Relaxed structures from a DFT study of O on C's site at the perfect 60° dislocation in C (Fd-3m)

They can include metastable forms and reference structures, such as a clean host or a free molecule. Learned potentials proposed many of the starting structures, and made any amorphous part.

The defect in the dipole's cell (C575O, charge -2), relaxed in r2SCAN:
576
Lattice="12.0139 -12.4428 -0.6618 14.2418 12.4428 0.4701 0 0 10.0687" pbc="T T T"
C 15.688 -0.221 -0.072
C 17.053 0.363 -0.097
C 12.97 -10.643 0.025
C 14.488 -10.139 0.038
C 10.177 -2.401 0.03
C 14.499 -2.335 0.016
C 11.555 -1.85 -0.011
C 15.928 -1.776 0.017
C 10.145 -10.102 0.063
C 10.249 -8.561 0.1
C 14.608 -8.587 0.073
C 16.133 -8.095 0.105
C 11.707 -8.05 0.082
C 11.743 -6.506 0.091
C 16.154 -6.507 0.112
C 8.882 -6.011 0.148
C 13.196 -5.984 0.08
C 8.869 -4.507 0.132
C 13.164 -4.429 0.063
C 17.621 -4.353 0.134
C 10.267 -3.948 0.081
C 14.607 -3.896 0.061
C 7.417 -2.108 0.142
C 7.449 -6.498 0.221
C 17.648 -5.974 0.154
C 19.122 -3.765 0.18
C 19.066 -2.115 0.163
C 7.196 -0.662 0.205
C 6.017 -4.045 0.324
C 20.848 -1.656 0.336
C 4.585 -4.479 0.391
C 6.039 -2.586 0.357
C 25.507 -0.262 0.436
C 21.237 -0.131 0.437
C 3.313 -1.881 0.519
C 22.734 0.299 0.469
C 3.538 -0.347 0.625
C 0.757 0.251 0.637
C 22.931 1.857 0.551
C 5.019 0.106 0.683
C 5.232 1.589 0.71
C 20.221 2.549 0.711
C 20.24 4.013 0.74
C 21.671 4.456 0.673
C 18.81 6.475 0.839
C 18.878 2.015 0.912
C 7.196 3.765 0.903
C 8.665 4.377 0.937
C 17.395 4.478 0.919
C 8.632 5.979 0.917
C 17.379 5.987 0.906
C 7.42 2.215 0.966
C 11.773 2.334 1.046
C 16.086 2.391 1.026
C 11.662 3.894 1.003
C 15.994 3.934 0.976
C 13.1 4.424 0.999
C 13.067 5.977 0.984
C 10.117 6.507 0.957
C 14.517 6.496 0.972
C 14.551 8.038 0.984
C 10.134 8.086 0.965
C 16.007 8.546 0.965
C 11.652 8.579 0.996
C 11.763 10.129 1.032
C 16.106 10.083 1.005
C 13.287 10.634 1.046
C 9.237 -0.338 1.147
C 10.593 0.223 1.133
C 19.142 0.602 1.14
C 10.356 1.783 1.051
C 14.708 1.842 1.067
C 13.719 -1.823 1.25
C 13.521 -0.263 1.175
C 17.929 -0.131 1.236
C 14.915 0.283 1.157
C 10.812 -10.628 1.3
C 12.295 -10.118 1.297
C 12.408 -8.569 1.329
C 13.896 -8.059 1.333
C 13.929 -6.502 1.341
C 10.998 -4.452 1.339
C 15.373 -4.408 1.338
C 12.416 -3.917 1.313
C 12.313 -2.362 1.266
C 16.744 -2.28 1.32
C 9.446 -1.916 1.285
C 9.559 -8.035 1.38
C 9.592 -6.515 1.391
C 18.4 -6.508 1.439
C 11.024 -5.992 1.357
C 15.408 -5.983 1.355
C 8.164 -4.045 1.417
C 16.841 -3.852 1.361
C 8.126 -2.575 1.36
C 18.223 -1.67 1.352
C 6.73 -6.006 1.52
C 6.736 -4.529 1.532
C 19.882 -4.309 1.478
C 21.418 -3.818 1.554
C 21.507 -2.248 1.594
C 23.104 -1.776 1.641
C 3.891 -3.947 1.687
C 3.956 -2.43 1.736
C 5.359 -2.009 1.698
C 23.363 -0.233 1.705
C 24.859 0.264 1.716
C 20.547 0.499 1.659
C 22.287 2.41 1.849
C 7.12 -0.593 1.881
C 5.645 -0.491 1.923
C 1.415 -0.278 1.889
C 2.925 0.216 1.91
C 20.87 1.987 1.887
C 22.362 3.929 1.894
C 3.148 1.765 1.968
C 4.729 2.213 1.983
C 4.852 3.795 2.028
C 19.525 4.501 2.049
C 6.397 4.296 2.108
C 19.528 5.982 2.06
C 7.872 6.502 2.147
C 8.108 1.714 2.234
C 18.166 2.484 2.216
C 9.443 3.861 2.228
C 18.111 3.993 2.167
C 10.899 4.409 2.246
C 15.261 4.444 2.235
C 10.862 5.98 2.229
C 15.235 5.982 2.221
C 12.335 6.496 2.242
C 16.666 6.504 2.183
C 16.697 8.021 2.199
C 8.35 0.165 2.301
C 12.546 1.818 2.329
C 16.834 1.89 2.293
C 9.565 2.287 2.287
C 13.948 2.355 2.309
C 13.845 3.91 2.263
C 12.366 8.051 2.253
C 13.852 8.56 2.256
C 13.964 10.107 2.292
C 15.449 10.616 2.291
C 11.351 -0.289 2.423
C 12.741 0.255 2.406
C 17.096 0.335 2.443
C 12.968 -10.642 2.547
C 10.179 -2.403 2.55
C 14.499 -2.339 2.534
C 11.556 -1.851 2.511
C 15.93 -1.785 2.537
C 15.707 -0.23 2.46
C 10.146 -10.102 2.579
C 14.485 -10.139 2.561
C 10.249 -8.56 2.616
C 14.609 -8.586 2.59
C 16.136 -8.095 2.617
C 11.707 -8.049 2.598
C 11.743 -6.506 2.607
C 16.154 -6.508 2.627
C 13.196 -5.985 2.597
C 13.164 -4.431 2.58
C 10.268 -3.95 2.603
C 14.605 -3.899 2.578
C 7.382 -2.03 2.569
C 7.449 -6.5 2.74
C 8.884 -6.014 2.673
C 17.647 -5.975 2.669
C 8.872 -4.514 2.658
C 17.617 -4.361 2.651
C 19.12 -3.776 2.7
C 19.052 -2.152 2.677
C 6.021 -4.024 2.835
C 20.821 -1.662 2.844
C 4.588 -4.466 2.905
C 6.038 -2.546 2.857
C 21.132 -0.122 2.91
C 3.336 -1.872 3.044
C 25.513 -0.262 2.958
C 22.687 0.311 2.96
C 22.93 1.861 3.065
C 3.589 -0.326 3.161
C 5.175 0.117 3.224
C 0.756 0.251 3.159
C 20.222 2.538 3.236
C 21.671 4.454 3.191
C 5.461 1.654 3.252
C 20.238 4.012 3.259
C 7.226 2.148 3.421
C 7.152 3.771 3.407
C 17.386 4.506 3.428
C 8.621 5.969 3.434
C 17.374 6.004 3.419
C 18.81 6.487 3.354
C 18.873 2.028 3.509
C 16.077 2.394 3.535
C 11.66 3.894 3.522
C 15.989 3.942 3.487
C 8.653 4.358 3.453
C 13.099 4.424 3.516
C 13.066 5.978 3.501
C 10.113 6.499 3.475
C 14.517 6.498 3.489
C 14.553 8.041 3.502
C 10.132 8.08 3.484
C 16.012 8.55 3.483
C 11.652 8.575 3.515
C 16.115 10.091 3.528
C 10.545 0.223 3.638
C 10.348 1.782 3.568
C 14.701 1.844 3.579
C 11.771 2.331 3.568
C 11.766 10.124 3.551
C 13.289 10.632 3.566
C 9.146 -0.355 3.651
C 13.512 -0.262 3.686
C 14.899 0.279 3.668
C 10.808 -10.628 3.817
C 12.293 -10.118 3.815
C 12.408 -8.57 3.847
C 12.416 -3.919 3.831
C 12.312 -2.364 3.783
C 16.733 -2.291 3.837
C 9.427 -1.902 3.792
C 13.716 -1.825 3.765
C 17.906 -0.158 3.784
C 13.897 -8.059 3.85
C 9.561 -8.035 3.898
C 9.594 -6.519 3.909
C 13.928 -6.503 3.859
C 11.025 -5.993 3.874
C 15.406 -5.985 3.872
C 10.999 -4.454 3.856
C 15.37 -4.412 3.856
C 8.146 -4.01 3.919
C 16.837 -3.859 3.879
C 8.092 -2.494 3.858
C 18.214 -1.688 3.869
C 18.396 -6.504 3.956
C 6.731 -5.998 4.033
C 6.733 -4.518 4.043
C 19.879 -4.314 3.995
C 21.414 -3.82 4.069
C 21.5 -2.247 4.105
C 3.9 -3.941 4.207
C 5.407 -2.004 4.225
C 23.096 -1.776 4.152
C 23.334 -0.232 4.207
C 24.848 0.266 4.225
C 20.606 0.488 4.183
C 19.125 0.611 4.184
C 3.981 -2.421 4.259
C 1.417 -0.277 4.4
C 2.929 0.221 4.418
C 20.893 2.002 4.402
C 22.299 2.416 4.366
C 22.366 3.933 4.411
C 5.755 -0.53 4.509
C 3.165 1.765 4.469
C 4.771 2.237 4.51
C 4.852 3.81 4.551
C 6.387 4.309 4.627
C 19.521 4.518 4.56
C 19.527 5.994 4.574
C 18.127 2.574 4.717
C 9.424 3.851 4.742
C 18.09 4.043 4.668
C 10.857 5.976 4.747
C 15.234 5.986 4.738
C 7.868 6.499 4.666
C 16.666 6.51 4.701
C 16.7 8.027 4.718
C 8.045 1.664 4.76
C 12.541 1.82 4.843
C 16.806 1.913 4.798
C 9.529 2.277 4.784
C 13.942 2.357 4.823
C 13.842 3.913 4.78
C 10.893 4.403 4.762
C 15.258 4.448 4.751
C 12.333 6.494 4.76
C 12.365 8.049 4.77
C 13.852 8.56 4.774
C 13.964 10.107 4.81
C 15.45 10.617 4.807
C 11.341 -0.289 4.931
C 8.395 0.111 4.892
C 12.73 0.256 4.912
C 17.014 0.333 4.937
C 11.551 -1.85 5.023
C 15.916 -1.788 5.049
C 15.658 -0.229 4.955
C 12.973 -10.643 5.059
C 10.142 -10.103 5.097
C 14.501 -10.139 5.074
C 10.246 -8.561 5.134
C 14.612 -8.586 5.108
C 16.134 -8.092 5.14
C 11.706 -8.05 5.116
C 11.742 -6.506 5.125
C 16.152 -6.507 5.147
C 13.195 -5.985 5.115
C 13.162 -4.432 5.097
C 10.266 -3.949 5.115
C 14.602 -3.901 5.096
C 10.175 -2.402 5.063
C 14.491 -2.342 5.05
C 8.883 -6.009 5.182
C 17.645 -5.974 5.189
C 8.87 -4.507 5.165
C 17.615 -4.361 5.17
C 19.118 -3.777 5.22
C 19.049 -2.152 5.194
C 7.421 -2.117 5.175
C 7.204 -0.677 5.231
C 7.45 -6.494 5.255
C 4.585 -4.475 5.426
C 6.018 -4.045 5.359
C 6.041 -2.588 5.392
C 20.83 -1.663 5.358
C 21.18 -0.124 5.426
C 25.505 -0.263 5.471
C 22.694 0.307 5.482
C 3.33 -1.871 5.555
C 22.927 1.858 5.584
C 3.568 -0.319 5.663
C 5.078 0.115 5.726
C 0.76 0.251 5.673
C 20.215 2.577 5.736
C 21.672 4.463 5.705
C 5.43 1.656 5.783
C 20.239 4.033 5.769
C 19.039 0.674 5.899
C 18.829 2.118 5.933
C 7.21 2.151 5.947
C 7.143 3.773 5.924
C 17.379 4.513 5.948
C 17.371 6.006 5.941
C 18.807 6.482 5.874
C 16.063 2.402 6.048
C 11.657 3.894 6.037
C 15.983 3.948 6.004
C 8.647 4.356 5.97
C 13.097 4.425 6.033
C 8.617 5.968 5.952
C 13.065 5.978 6.019
C 10.11 6.498 5.992
C 14.517 6.498 6.007
C 14.553 8.04 6.019
C 10.129 8.082 6.001
C 11.649 8.576 6.031
C 16.011 8.55 6.001
C 16.114 10.091 6.041
C 10.336 1.783 6.082
C 14.69 1.847 6.093
C 11.763 2.335 6.08
C 11.759 10.127 6.067
C 13.286 10.633 6.082
C 9.231 -0.338 6.182
C 13.497 -0.262 6.201
C 17.837 -0.109 6.225
C 10.585 0.224 6.166
C 14.878 0.283 6.178
C 10.806 -10.628 6.331
C 12.29 -10.118 6.328
C 12.413 -3.919 6.348
C 12.307 -2.364 6.3
C 9.445 -1.918 6.319
C 13.71 -1.826 6.282
C 12.406 -8.569 6.362
C 13.895 -8.058 6.367
C 9.555 -8.038 6.414
C 9.589 -6.517 6.426
C 13.928 -6.501 6.376
C 11.022 -5.993 6.391
C 15.406 -5.983 6.391
C 10.996 -4.454 6.374
C 15.37 -4.409 6.374
C 16.839 -3.853 6.397
C 8.128 -2.582 6.394
C 16.732 -2.279 6.351
C 18.212 -1.657 6.373
C 18.395 -6.505 6.477
C 19.877 -4.311 6.514
C 8.164 -4.05 6.452
C 6.73 -6.007 6.555
C 6.736 -4.53 6.567
C 21.411 -3.817 6.588
C 21.491 -2.241 6.627
C 20.503 0.515 6.638
C 3.892 -3.947 6.723
C 5.363 -2.014 6.735
C 23.091 -1.774 6.671
C 23.332 -0.232 6.726
C 24.845 0.266 6.742
C 3.959 -2.429 6.773
C 7.127 -0.619 6.935
C 1.418 -0.278 6.92
C 2.936 0.22 6.942
C 20.846 1.986 6.905
C 22.274 2.406 6.877
C 22.355 3.926 6.926
C 5.657 -0.498 6.969
C 3.162 1.764 6.991
C 4.762 2.233 7.041
C 4.849 3.809 7.075
C 19.521 4.506 7.081
C 19.527 5.985 7.096
C 18.127 2.541 7.211
C 18.094 4.025 7.184
C 6.384 4.305 7.15
C 7.867 6.499 7.185
C 16.665 6.507 7.222
C 16.697 8.023 7.237
C 8.34 0.153 7.343
C 8.039 1.684 7.277
C 16.796 1.915 7.306
C 9.526 2.284 7.301
C 13.942 2.358 7.34
C 9.424 3.853 7.259
C 13.841 3.912 7.297
C 10.892 4.404 7.279
C 15.257 4.448 7.27
C 10.857 5.976 7.263
C 15.234 5.985 7.257
C 12.333 6.494 7.276
C 12.364 8.05 7.287
C 13.852 8.56 7.291
C 13.963 10.107 7.326
C 15.452 10.617 7.325
C 12.733 0.256 7.439
C 17.004 0.352 7.424
C 12.541 1.82 7.361
C 11.553 -1.851 7.545
C 11.346 -0.288 7.458
C 15.652 -0.223 7.456
C 12.963 -10.642 7.57
C 10.138 -10.103 7.61
C 14.476 -10.139 7.584
C 10.245 -8.561 7.65
C 14.606 -8.585 7.623
C 11.705 -8.05 7.632
C 11.742 -6.506 7.642
C 13.195 -5.985 7.632
C 13.162 -4.431 7.615
C 10.267 -3.952 7.638
C 14.603 -3.898 7.613
C 10.177 -2.403 7.586
C 14.492 -2.339 7.566
C 7.382 -2.04 7.606
C 15.916 -1.779 7.562
C 16.132 -8.093 7.661
C 16.153 -6.506 7.665
C 8.881 -6.018 7.709
C 17.647 -5.974 7.709
C 8.87 -4.517 7.694
C 17.618 -4.354 7.688
C 19.117 -3.768 7.736
C 19.062 -2.124 7.713
C 7.444 -6.507 7.775
C 4.587 -4.47 7.942
C 6.02 -4.028 7.871
C 6.037 -2.553 7.895
C 20.793 -1.655 7.879
C 25.505 -0.262 7.984
C 21.079 -0.119 7.96
C 22.672 0.312 7.987
C 3.335 -1.873 8.078
C 22.916 1.859 8.097
C 3.586 -0.328 8.195
C 0.751 0.251 8.186
C 21.665 4.443 8.225
C 5.17 0.116 8.265
C 5.443 1.655 8.314
C 20.204 2.506 8.256
C 20.229 3.993 8.291
O 18.891 0.67 8.45
C 18.815 2.05 8.433
C 7.145 3.766 8.45
C 18.81 6.483 8.391
C 7.204 2.146 8.484
C 15.988 3.943 8.524
C 8.649 4.355 8.489
C 17.388 4.496 8.468
C 8.619 5.968 8.47
C 13.066 5.977 8.536
C 17.376 5.998 8.459
C 10.111 6.499 8.509
C 14.517 6.497 8.525
C 14.552 8.04 8.537
C 10.129 8.083 8.517
C 16.011 8.548 8.519
C 11.649 8.576 8.547
C 10.345 1.781 8.593
C 14.698 1.847 8.613
C 11.769 2.331 8.592
C 16.072 2.401 8.57
C 11.659 3.893 8.554
C 13.098 4.424 8.55
C 11.76 10.127 8.582
C 16.115 10.09 8.562
C 13.285 10.633 8.596
C 9.145 -0.355 8.695
C 13.513 -0.26 8.723
C 17.782 -0.072 8.718
C 10.544 0.223 8.672
C 14.897 0.286 8.699
C 10.805 -10.628 8.848
C 12.291 -10.118 8.845
C 12.313 -2.363 8.818
C 9.426 -1.902 8.829
C 13.717 -1.823 8.8
C 12.406 -8.569 8.88
C 13.895 -8.058 8.884
C 9.56 -8.037 8.932
C 9.593 -6.521 8.944
C 13.929 -6.5 8.893
C 11.024 -5.994 8.909
C 15.408 -5.981 8.908
C 10.999 -4.454 8.891
C 15.373 -4.403 8.891
C 12.416 -3.918 8.865
C 16.844 -3.844 8.913
C 8.091 -2.494 8.897
C 16.739 -2.262 8.867
C 18.228 -1.626 8.891
C 18.398 -6.511 8.995
C 19.879 -4.308 9.029
C 8.145 -4.011 8.956
C 6.73 -6.005 9.068
C 6.732 -4.523 9.079
C 21.414 -3.814 9.103
C 21.496 -2.24 9.142
C 3.899 -3.945 9.241
C 23.095 -1.773 9.183
C 23.337 -0.233 9.24
C 3.976 -2.425 9.294
C 5.404 -2.005 9.259
C 24.847 0.265 9.254
C 20.763 0.508 9.309
C 1.409 -0.278 9.429
C 2.912 0.215 9.448
C 20.866 1.971 9.449
C 22.288 2.417 9.401
C 22.363 3.928 9.446
C 5.74 -0.528 9.547
C 3.136 1.767 9.485
C 4.701 2.215 9.549
C 4.843 3.796 9.594
C 19.524 4.498 9.597
C 19.527 5.981 9.609
C 18.154 2.496 9.744
C 18.109 3.996 9.703
C 6.392 4.29 9.675
C 7.871 6.501 9.702
C 16.669 6.501 9.739
C 8.094 1.68 9.825
C 16.816 1.904 9.84
C 9.552 2.277 9.806
C 9.435 3.855 9.775
C 13.845 3.91 9.816
C 10.896 4.405 9.794
C 15.262 4.443 9.789
C 10.86 5.978 9.78
C 15.236 5.982 9.774
C 12.334 6.495 9.793
C 16.7 8.021 9.754
C 12.364 8.05 9.803
C 13.85 8.56 9.807
C 13.961 10.107 9.841
C 15.444 10.615 9.839
C 8.401 0.118 9.935
C 12.546 1.818 9.878
C 13.948 2.355 9.86
C 11.349 -0.289 9.969
C 12.74 0.256 9.95
